First-principles data

otherwise clean Si0.5Ge0.5(001)-2×1, strained to the lattice of Si (−2.0%), reaction SiH2Cl* → SiH2* + Cl* (decomposition of an adsorbed fragment; the group's Cl moves to a surface Si atom that is three or more bonds from its site, and its Si atom bonds to a surface Si atom that is two bonds from its site) at the two atoms of one dimer (Si-SiH2Cl and Si-Cl), 2.36 nm² cell / RPBE//r2SCAN+rVV10 (remark: not checked against measurements; a state with two lone dangling bonds may have a lower, spin-polarized form; one random arrangement of the alloy; the reference surface relaxed to a lower form) / reaction energy: -0.29 eV
ferroelectric lithium metatantalate (R3c), Sc replacing Ta, chemical potentials referenced to the elemental phases / r2SCAN with HSE06 band edges (remark: not checked against measurements) / formation energy with Fermi level in mid gap: 1.17 eV / most stable charge with Fermi level in mid gap: -2 e
diamond (carbon), S–vacancy defect pair (S_C–V_C), spin magnetic moments of 0 and 1 μB in charge states 0 and -1, respectively / HISS (remark: such values missed their lab check) / relaxation energy (charge 0, from the geometry of charge -1): 0.23 eV / Huang Rhys factor (charge 0, from the geometry of charge -1): 2.5 / effective phonon energy (charge 0, along the 0/-1 configuration coordinate): 93 meV / relaxation energy (charge -1, from the geometry of charge 0): 0.23 eV / Huang Rhys factor (charge -1, from the geometry of charge 0): 2.5 / effective phonon energy (charge -1, along the 0/-1 configuration coordinate): 93 meV
reaction SiCH3* + H* → CH4* + Si* on Mo/Si-terminated tetragonal MoSi2(110) / harmonic transition-state theory on rev-vdW-DF2 (remark: this method missed its lab check on barriers) / log10 of the forward rate constant in s⁻¹ (200 °C, per site at unit coverages): -11.3 / log10 of the forward rate constant in s⁻¹ (300 °C, per site at unit coverages): -7.1 / log10 of the forward rate constant in s⁻¹ (400 °C, per site at unit coverages): -4.2 / log10 of the backward rate constant in s⁻¹ (300 °C, per site at unit coverages): -6.4